Simulation summary

Crystal; Space group; Case; Method; Remark; Result
ceria (CeO2); Fm-3m; Ir on Ce's site; r²SCAN with HSE06 band edges; "spin-orbit coupling matters here, and is left out; less sure for a partly filled d or f shell; r2SCAN misplaces the host's 4f levels; a charge may not be stable; the host's gap may be too narrow"; "(+1/0) donor level above the valence band 2.24 eV; (+1/0) donor level below the conduction band 1.39 eV; (0/-1) acceptor level above the valence band 2.48 eV; (0/-1) acceptor level below the conduction band 1.15 eV"
the reaction WO2Cl2* → WO2Cl* + Cl* on Si-terminated tetragonal WSi2(112) precovered with 4.0 N(CH3)2 per nm²; -; 1.24 nm² cell; harmonic transition-state theory on optB88-vdW//rev-vdW-DF2; "the same calculation in rev-vdW-DF2 missed its lab check on clean surfaces' barriers; the saddle has no imaginary mode on a rigid slab; the surface itself rearranges; the layer rearranges into a higher form than its reference, and a lower one may exist; any barrier to entering the layer is left out; may be too fast, as any rise to the separated fragments isn't counted"; log10 of the reactive sticking coefficient at 300 °C, neglecting site blocking by the layer -0.1
gaseous OPh; -; name: phenoxyl radical; binary-encounter-Bethe (BEB) theory on G0W0 levels//ωB97X-D3(BJ); not checked against measurements; "electron collisional ionisation rate coefficient in a Maxwellian plasma with kT_e = 2 eV 3.7e-16 m³/s; electron collisional ionisation rate coefficient in a Maxwellian plasma with kT_e = 3 eV 2.8e-15 m³/s; electron collisional ionisation rate coefficient in a Maxwellian plasma with kT_e = 5 eV 1.8e-14 m³/s; electron collisional ionisation rate coefficient in a Maxwellian plasma with kT_e = 10 eV 9.7e-14 m³/s"
bare In0.5Ga0.5As(110); -; "surface As atom (bonded to 2 Ga and In, and to Si of the adsorbate; 0.5 Å below the adsorbate-free surface's top heavy atom) beside reacted SiH2Cl2 (split into ClH2Si (on As) and Cl (on Ga)), coverage 0.69 per nm²"; HSE06 ΔSCF on r²SCAN+rVV10 geometries; "its lab check passed, but had no case like this; the alloy is an ordered stand-in; other products may be lower"; As 3d5/2 relative binding energy (substrate line set to zero) 0.55 eV
tetragonal STO; -; W(Ti) center, spin magnetic moments of 0 and 1 μB in charge states +2 and +1, respectively; r2SCAN meta-GGA; "one charge would lose its carrier to a band; depends on the cell's size; may include a distortion of the host itself; such barriers missed their lab check, and real ones can be far lower"; "classical e⁻ capture barrier (CCD curve crossing, q_initial = +2) 0.15 eV; Marcus barrier height for electron trapping at the defect with charge +2 0.15 eV"
antipolar orthorhombic (Pbca) Hf0.5Zr0.5O2 with Y on 3.12% of the cation sites and H on 1.56% of the anion sites; -; stress-free, one quasi-random Zr16Hf15YO63H cell; HSE06 on r²SCAN+rVV10 geometries; not checked against measurements; energy relative to the polar orthorhombic Pca2_1 phase -7.6 meV per formula unit
Be-doped 3C-SiC (F-43m, 7.6×10²⁰ cm⁻³, 1.56% of Si sites substituted); -; periodic dopant array, charge state q = 0, cell fixed to the undoped r2SCAN lattice, local symmetry 3m, no SOC; LAK on r²SCAN geometries; "not checked against measurements; another form is close in energy, and other methods may prefer it"; "spin magnetic moment per dopant atom 1.09 Bohr magnetons; μ(Be) 0.04 Bohr magnetons; magnetic moment μ_NN on the neighbors of Be 0.42 Bohr magnetons"
PtCp adsorbed on Pt(111); -; -; r²SCAN+rVV10//rev-vdW-DF2; the same calculation in rev-vdW-DF2 missed its lab check; formation energy E_f with respect to solid platinum and gaseous CH₄ and H₂ 5.57 eV
PtAl₂ (platinum dialuminide); No. 225; interstitial O diffusion, P_H₂O = P_H₂ = 1 bar, hypothetical dilute solution with compound formation suppressed; PBEsol + harmonic transition-state theory on rescaled r²SCAN geometries and vibrations; "not checked against measurements; the lowest interstitial has a host atom off its site, which may take a high barrier to reach; in the undisturbed crystal it would dissolve less, bind to vacancies more strongly and perhaps move faster; reaching this path from the most stable site may cost more; beyond the dilute limit, so only a formal value"; "log₁₀ of the permeability Φ (atoms m⁻¹ s⁻¹) at 400 °C 12.6; log₁₀ of the permeability Φ (atoms m⁻¹ s⁻¹) at 800 °C 15.7"
hydroxylated β-Ga2O3(010), with 5.8 terminal OH and 5.8 bridging OH per nm²; -; "surface O atom (bonded to 2 Ga, and to Sn of the adsorbate; 1.7 Å below the adsorbate-free surface's top heavy atom; one of 2 alike) beside the adsorbed product of the step O-H* + O-Sn(NMe2)3* → (O)2Sn(NMe2)2* + HNMe2 (earlier: Sn(NMe2)4 binds at O-H and loses NMe2 as HNMe2), coverage 0.73 per nm²"; PBEsol ΔSCF on r²SCAN+rVV10 geometries; "its lab check passed, but had no case like this; the product may have lower forms"; "O 1s BE (vs. E_vac of the adsorbate-free surface, one-point calibration to experiment) 535.41 eV; O 1s relative binding energy (substrate line set to zero) -0.36 eV"
a free-standing (111) film of 6 cation layers cut from polar orthorhombic (Pca21) HfO2; -; polar axis c, 1×2 cell, with 2 × (OH⁻ added on the positive face and H⁺ added on the negative face), doped with 2 Y for Hf and 1 O vacancy per 90 Å² cell, dopants in the outermost cation layer at the polarization's negative face; LDA on r²SCAN+rVV10 geometries; not checked against measurements; energy to dissolve bixbyite Y₂O₃ in the host and precipitate monoclinic HfO₂ -0.682 eV per Y
In-Zn-O in the amorphous phase (In:Zn at. ratio 1:2); -; "O atom (bonded to 2 In and 2 Zn; 3.01 Å from the defect) at interstitial H (charge -1; as H on metal; nearest metals Zn at 1.6 Å, Zn at 1.7 Å, Zn at 3.2 Å, Zn at 3.2 Å and Zn at 3.2 Å)"; HSE06 on r²SCAN geometries; "such values missed their lab check; a learned potential made the glass; usually not the lowest form at this charge"; ¹⁷O C_Q -2.09 MHz
gaseous WC4F6O4 in the saturated vapor over solid W2(O2CCF3)4; -; molecules joined by long bonds, space group P-1, 1 formula unit per primitive cell, hypothetical packing copied from the Mo analogue; r²SCAN-D4//rev-vdW-DF2; "the same calculation in rev-vdW-DF2 missed its lab check on differences between like compounds; melting and decomposition are ignored; this method overstates metal-organics' vapor pressures, on average over tenfold; a very soft mode may overstate the entropy and pressure"; vapour-phase mole fraction at the temperature where the vapour pressure reaches 1 Torr 1.8e-33
titanium-doped α-Ga₂O₃ (R-3c), 3.12% Ga-site substitution, 1.3×10²¹ cm⁻³; -; dopants neutral and periodically arranged, cell fixed at undoped r2SCAN, Wyckoff site symmetry 1, no SOC; r2SCAN meta-GGA; "not checked against measurements; another form is close in energy, and other methods may prefer it; dopant states pin the Fermi level, so the carrier count is an estimate"; "mean energy of the second-lowest majority-spin Ti d level in the conduction band above the valence band edge 4.69 eV; minimum energy of the second-lowest majority-spin Ti d band within the conduction band, measured from the valence-band edge 4.57 eV; E_top of the second-lowest majority-spin Ti d conduction-band level − E_VBM 4.77 eV; occupied fraction of the second-lowest majority-spin Ti d-like level in the CB 0.0 %; Ti character of the second-lowest majority-spin Ti d resonance in the conduction band 81 %"
SiMe3(NMe2) adsorbed on α-cristobalite SiO2(101) with 4.9 OCH3 per nm²; -; coverage 0.61 per nm², reacted: split into SiC3H9 (on O) and C3H9N (with CH3 from the surface, unbound), 1 Si-N bond opened; rev-vdW-DF2//r²SCAN+rVV10; "not checked against measurements; other products may be lower"; reactive adsorption energy E_ads vs. gas-phase adsorbate (more negative = stronger binding) -1.58 eV
Ni; Fm-3m; Sn on Ni's site next to a vacancy of Ni, in the lowest form on its migration path; RPBE; -; "on-site magnetic moment of the solute -0.1 Bohr magnetons; change in total magnetic moment due to the defect -3.1 Bohr magnetons"